We ran DFT-HSE06 on the (100) surface of AlLa2Si (P21/m) (17.5 Å slab) and found that its DOS near E_F (about ±0.2 eV) is 0.829 states/eV per atom. When SnAuBa (P63/mmc) is calculated with MS-PBEl, the DOS near E_F (about ±0.2 eV) is 0.960 states/eV per atom. We ran DFT-HSE06 on CrB-type titanium monoboride and found that its DOS near E_F (about ±0.2 eV) is 0.349 states/eV per atom and its mean magnitude of the group velocity on the Fermi surface is 5.530 10⁵ m/s. When RhTi7 (Immm) is calculated with DFT-r2SCAN, the DOS near E_F (about ±0.2 eV) is 1.226 states/eV per atom. When the (010) surface of Ag2CuZn3 (Cmmm) (6.3 Å film) is calculated with HSE12, the DOS near E_F (about ±0.2 eV) is 0.337 states/eV per atom. We ran r²SCAN+rVV10 on the (100) surface of InRh8 (I4/mmm) (8.1 Å slab) and found that its DOS near E_F (about ±0.2 eV) is 1.691 states/eV per atom. When the (110) surface of Hf3TaRh2 (P4/mmm) (9.2 Å film) is calculated with DFT-HSE06, the DOS near E_F (about ±0.2 eV) is 0.447 states/eV per atom. When the (110) surface of PdTa2 (Fmmm) (13.8 Å slab) is calculated with DFT-PBEsol, the DOS near E_F (about ±0.2 eV) is 0.825 states/eV per atom. When the (100) surface of TiNi (P21/m) (5.6 Å slab) is calculated with DFT-PBEsol, the DOS near E_F (about ±0.2 eV) is 1.135 states/eV per atom. We ran DFT-HSE06 on the (0001) surface of Ta (tantalum) (P63/mmc) (9.3 Å slab) and found that its DOS near E_F (about ±0.2 eV) is 0.820 states/eV per atom. We ran BEEF-vdW on the (110) surface of Ga2PdRu (Fm-3m) (10.7 Å slab) (remark: doubtful) and found that its DOS near E_F (about ±0.2 eV) is 0.428 states/eV per atom. When the (001) surface of CuNi (C2/m) (3.8 Å slab) is calculated with DFT-r2SCAN, the DOS near E_F (about ±0.2 eV) is 0.980 states/eV per atom, the spin polarization P close to the Fermi level is -67.68 % and the largest on-site spin moment is 0.609 μ_B. We ran GAM on the (100) surface of In5Cu (I4/mcm) (10.4 Å slab) and found that its DOS near E_F (about ±0.2 eV) is 0.440 states/eV per atom. When RuHf2 (P4/mmm) is calculated with r²SCAN+rVV10, the DOS near E_F (about ±0.2 eV) is 0.655 states/eV per atom. We ran r²SCAN+D3(BJ) on HfZrVS6 (P312) and found that its DOS near E_F (about ±0.2 eV) is 0.507 states/eV per atom, its spin polarization P close to the Fermi level is 98.10 % and its largest on-site spin moment is 1.220 μ_B. When the (10-10) surface of Al3Ga2PtSc3 (P-62m) (5.8 Å slab) is calculated with v2-sregTM, the DOS near E_F (about ±0.2 eV) is 1.155 states/eV per atom. When the (10-10) surface of Ti3Zr3GeSi2 (P-62m) (12.2 Å slab) is calculated with DFT-r2SCAN, the DOS near E_F (about ±0.2 eV) is 0.904 states/eV per atom. When the (100) surface of CaRuNiSi2 (I-4m2) (4.0 Å film) is calculated with BEEF-vdW (remark: doubtful), the DOS near E_F (about ±0.2 eV) is 0.714 states/eV per atom. When the (10-10) surface of CoRuTa (P63/mmc) (7.3 Å slab) is calculated with DFT-PBEsol, the DOS near E_F (about ±0.2 eV) is 0.638 states/eV per atom, the spin polarization P close to the Fermi level is -24.08 % and the largest on-site spin moment is 0.883 μ_B. We ran DFT-HSE06 on TaFr2Cl6 (Fm-3m) and found that its DOS near E_F (about ±0.2 eV) is 1.229 states/eV per atom. When a sheet of Ta5Se2 (I4/mmm) (1 layer) is calculated with r²SCAN+D3(BJ), the DOS near E_F (about ±0.2 eV) is 0.621 states/eV per atom. When the (100) surface of CaPtGe (Imm2) (10.8 Å film) is calculated with DFT (LDA), the DOS near E_F (about ±0.2 eV) is 0.430 states/eV per atom. We ran DFT (LDA) on the (110) surface of MgScRhZn (F-43m) (11.3 Å film) and found that its DOS near E_F (about ±0.2 eV) is 0.720 states/eV per atom. We ran DFT-r2SCAN on SnTi2 (Cmcm) and found that its DOS near E_F (about ±0.2 eV) is 1.102 states/eV per atom. When a 2D sheet of MnAsS4 (C2/m) (2-layer-thick film) is calculated with DFT-r2SCAN, the DOS near E_F (about ±0.2 eV) is 0.163 states/eV per atom, the spin polarization P close to the Fermi level is -4.48 % and the largest on-site spin moment is 2.796 μ_B. We ran DFT-PBEsol on the (10-10) surface of GaNiPtSc (P63mc) (7.2 Å slab) and found that its DOS near E_F (about ±0.2 eV) is 0.564 states/eV per atom. We ran DFT-r2SCAN on the (010) surface of Co5Cr (Cm) (7.4 Å slab) (remark: doubtful) and found that its DOS near E_F (about ±0.2 eV) is 0.825 states/eV per atom. When PtTmSb (F-43m) is calculated with LDA+U, the DOS near E_F (about ±0.2 eV) is 2.959 states/eV per atom, the mean magnitude of the group velocity on the Fermi surface is 0.736 10⁵ m/s, the spin polarization P close to the Fermi level is -89.56 % and the largest on-site spin moment is 1.608 μ_B. We ran DFT-PBEsol on the (110) surface of Zr3Se4 (C2/m) (10.4 Å slab) and found that its DOS near E_F (about ±0.2 eV) is 0.634 states/eV per atom. We ran vdW-DF-cx on the (0001) surface of Ru3Ta (P63/mmc) (8.7 Å slab) (remark: doubtful) and found that its DOS near E_F (about ±0.2 eV) is 0.968 states/eV per atom. When the (001) surface of Al5Ru6Nb (Immm) (6.4 Å slab) is calculated with DFT-HSE06, the DOS near E_F (about ±0.2 eV) is 0.418 states/eV per atom. When the (110) surface of Zn3NiPt (C2/c) (8.2 Å slab) is calculated with DFT-PBEsol, the DOS near E_F (about ±0.2 eV) is 0.374 states/eV per atom.